Computed values

compound	case	theory	remark	size of the quadrupole coupling C_Q of ⁷¹Ga (mean over 16 sites where that is Ga) [MHz]	size of the quadrupole coupling C_Q of ⁷¹Ga (lowest of 16 sites where that is Ga) [MHz]	size of the quadrupole coupling C_Q of ⁷¹Ga (highest of 16 sites where that is Ga) [MHz]	scatter (1σ) of the size of the quadrupole coupling C_Q of ⁷¹Ga (over 16 sites where that is Ga) [MHz]
low-density amorphous structure of InGaZnO<sub>4</sub> at 4.75 grams per cubic centimetre	metal with a share of the trapped electrons at an O vacancy (charge 0)	LAK on r²SCAN geometries	such values missed their lab check; a learned potential made the glass; some sites aren't minima in HSE06; some sites include a lasting rearrangement of the glass	18.7	9.8	27.6	6.6